{"formula": "trigonal Ti3O", "sg": "P-31c", "case": "r2SCAN structure", "xc": "PBEsol", "product of bulk resistivity and electron mean free path for current along a, with constant mean free path [×10⁻¹⁶ Ω m²]": 50.7, "ρ₀λ product along c (constant mean free path approximation) [×10⁻¹⁶ Ω m²]": 19.3, "resistivity-mean free path product ρλ in the constant-λ approximation (from the orientationally averaged conductivity) [×10⁻¹⁶ Ω m²]": 32.9}
{"formula": "rhombohedral Ba2N", "sg": "R-3m", "case": "r2SCAN structure", "xc": "r²SCAN + SOC", "remark": "without dispersion, so weakly bound layers or chains may lie too far apart", "product of bulk resistivity and electron mean free path for current along a, with constant mean free path [×10⁻¹⁶ Ω m²]": 27.7, "ρ₀λ product along c (constant mean free path approximation) [×10⁻¹⁶ Ω m²]": 239, "resistivity-mean free path product ρλ in the constant-λ approximation (from the orientationally averaged conductivity) [×10⁻¹⁶ Ω m²]": 39.3}
{"formula": "hexagonal SrAg5", "sg": "P6/mmm", "case": "r2SCAN structure", "xc": "HSE06", "product of bulk resistivity and electron mean free path for current along a, with constant mean free path [×10⁻¹⁶ Ω m²]": 14.9, "ρ₀λ product along c (constant mean free path approximation) [×10⁻¹⁶ Ω m²]": 8.35, "resistivity-mean free path product ρλ in the constant-λ approximation (from the orientationally averaged conductivity) [×10⁻¹⁶ Ω m²]": 11.8}
{"formula": "orthorhombic ZrAu3", "sg": "Pmmn", "case": "with the a axis shorter than b", "xc": "r2SCAN", "remark": "not checked against measurements", "product of bulk resistivity and electron mean free path for current along a, with constant mean free path [×10⁻¹⁶ Ω m²]": 17.1, "b-axis ρ₀λ figure of merit in the constant-mean-free-path approximation [×10⁻¹⁶ Ω m²]": 9.34, "ρ₀λ product along c (constant mean free path approximation) [×10⁻¹⁶ Ω m²]": 20.0, "direction-averaged ρ₀λ product (constant mean free path approximation) [×10⁻¹⁶ Ω m²]": 13.9}
{"formula": "tetragonal Lu2Cu2In", "sg": "P4/mbm", "case": "r2SCAN structure", "xc": "LAK", "product of bulk resistivity and electron mean free path for current along a, with constant mean free path [×10⁻¹⁶ Ω m²]": 18.1, "ρ₀λ product along c (constant mean free path approximation) [×10⁻¹⁶ Ω m²]": 7.68, "resistivity-mean free path product ρλ in the constant-λ approximation (from the orientationally averaged conductivity) [×10⁻¹⁶ Ω m²]": 12.5}
{"formula": "orthorhombic Nb2C", "sg": "Pnma", "case": "r2SCAN structure, axes b < c < a", "xc": "r2SCAN", "product of bulk resistivity and electron mean free path for current along a, with constant mean free path [×10⁻¹⁶ Ω m²]": 43.8, "b-axis ρ₀λ figure of merit in the constant-mean-free-path approximation [×10⁻¹⁶ Ω m²]": 43.6, "ρ₀λ product along c (constant mean free path approximation) [×10⁻¹⁶ Ω m²]": 31.2, "resistivity-mean free path product ρλ in the constant-λ approximation (from the orientationally averaged conductivity) [×10⁻¹⁶ Ω m²]": 38.5}
{"formula": "hexagonal LaMg2Cu9", "sg": "P6_3/mmc", "case": "r2SCAN structure", "xc": "HSE06", "product of bulk resistivity and electron mean free path for current along a, with constant mean free path [×10⁻¹⁶ Ω m²]": 21.4, "ρ₀λ product along c (constant mean free path approximation) [×10⁻¹⁶ Ω m²]": 16.0, "resistivity-mean free path product ρλ in the constant-λ approximation (from the orientationally averaged conductivity) [×10⁻¹⁶ Ω m²]": 19.3}
{"formula": "cubic CaCu4In", "sg": "F-43m", "case": "r2SCAN structure", "xc": "PBEsol", "ρ₀ × λ, isotropic constant electron mean free path [×10⁻¹⁶ Ω m²]": 11.7}